Computed values

| Crystal | Symmetry | Case | Theory | Remark | Result |
|---|---|---|---|---|---|
| (0001)-oriented hexagonal La2O3 with a hydroxylated surface carrying 10.0 OH sites per nm² | - | adsorbed product of the step O-Hf(NMe2)3* + H2O → O-Hf(NMe2)2(OH)* + HNMe2 (earlier: Hf(NMe2)4 binds at O-H and loses NMe2 as HNMe2), adsorbate coverage of 0.83 per nm² | r2SCAN on r2SCAN+rVV10 geometries | one of several forms of this termination; the surface is metastable, as it has a lower form; the product may have lower forms | E_vac(with adsorbate) − E_vac(without adsorbate) 0.78 eV |
| first transition state in the aqueous cleavage of the Si-N bond of Si(OH)3-NHSi(OH)3 (a cluster model of silicon nitride) by F⁻ with NH4⁺ | - | 3 further explicit waters, etchant at 1 mol/L, its parts already together, associative path; at this point: Si-F forms | B3LYP-D4/C-PCM | - | d(Si–N) for the bond to the leaving group 1.718 Å; magnitude of the imaginary wavenumber 170 cm⁻¹; forming Si–F bond distance 2.209 Å; angle between the incoming and leaving groups at the reaction center 85 degrees |
| 4H-silicon carbide | No. 186 | Cl-for-C substitution adjacent to a vanadium-for-Si substitution, 4H polytype, charge +3, spin 1/2, on the quasi-cubic site of C and the quasi-cubic site of Si, about Cs symmetry, nucleus: Si with 4 C at 1.85 to 1.94 Å and 1 V at 2.62 Å, 2.62 Å from the atom with the most spin, mean of 2 alike | DD-PBE0 on HSE06 geometries | - | integrated spin magnetization in the atom's Voronoi volume 0.014 electrons |
| Sn substituting for Cu at the (112)[1-10] symmetric tilt grain boundary in θ-CuAl2 | - | 1.21 solute atoms per nm² | PBEsol | not checked against measurements; may include another fault beside the boundary; a lower structure may exist | E_seg at the most stable site vs. the same site type in bulk CuAl2 (negative if bound) -0.36 eV |
| zircon-type ZrSiO4 | - | (La_Zr + H_i) complex, charge -1, spin 1/2, about C1 symmetry, nucleus: O with 1 Si at 1.61 Å and 2 Zr at 2.18 to 2.21 Å, 2.21 Å from the atom with the most spin | r2SCAN on HSE06 geometries | this charge is never the stable one | ¹⁷O quadrupole coupling constant -2.52 MHz; integrated spin magnetization in the atom's Voronoi volume 0.042 electrons |
| hafnia | No. 29 | Y_Hf, charge +1, spin 1, about C1 symmetry, nucleus: Hf with 7 O at 2.05 to 2.21 Å, 4.2 Å from the atom with the most spin | HSE06 | a lower, rearranged state exists; the defect's images may have set the spin's place; the electron may be partly the host's own | integrated spin magnetization in the atom's Voronoi volume -0.020 electrons; net s-electron spin within the atom's projector augmented-wave sphere -0.001 electrons; integrated p spin density inside the atomic PAW sphere -0.001 electrons; N_d↑ − N_d↓ in the atom's PAW sphere -0.019 electrons |
| gaseous SO2F | - | name: fluorodioxosulfur | binary-encounter-Bethe (BEB) theory on G0W0 levels//ωB97X-D3(BJ) | not checked against measurements | energy of the electron-impact ionisation cross-section maximum 102 eV |
| tungsten | No. 229 | Zr randomly substituted for W, 6.0 defects per 100 lattice sites, static lattice, directionally averaged | r2SCAN + Kubo-Greenwood on PBEsol geometries | spin-orbit coupling, which is left out, would probably raise it | residual (zero-temperature) resistivity 9.9 μΩ cm; residual resistivity per unit defect concentration 1.7 μΩ cm per % of sites |
| wurtzite AlN | P63mc | Mg on Al's site next to Ti on Al's site, in its lowest form at each charge | DD-r2SCAN | not checked against measurements | relaxation volume in charge state 0 7.2 Å³; biaxial strain coefficient of the formation energy, (001) plane, tensile strain positive, charge state q = 0 -202 meV/%; formation energy change per unit tensile strain under [100] uniaxial stress, defect charge 0 -72 meV/% |
| diamond cubic silicon | No. 227 | Rh_i, charge +1, spin 1, about Td symmetry, nucleus: Si with 4 Si at 2.36 Å, 6.08 Å from the atom with the most spin, mean of 24 alike | PBEsol on HSE06 geometries | not a gapped ground state in this method | integrated spin magnetization in the atom's Voronoi volume 0.008 electrons |
| zincblende Si0.5Ge0.5 | No. 216 | (F_i + O_i) complex, an ordered alloy, charge +1, Cs symmetry, atom: the defect's F, with 1 Si and 1 Ge as neighbours | r2SCAN | - | Si-F-Ge angle 123 degrees |
| rutile titania | No. 136 | Y_Ti, charge 0, spin 1/2, about C1 symmetry, nucleus: O with 3 Ti at 1.95 to 1.99 Å, 2.73 Å from the atom with the most spin | r2SCAN on HSE06 geometries | in a test radical the isotropic part was over 25% off the all-electron value | ¹⁷O A_iso -7.98 MHz; uniaxial hyperfine constant b of the oxygen-17 nucleus (A∥ = a + 2b) -6.05 MHz |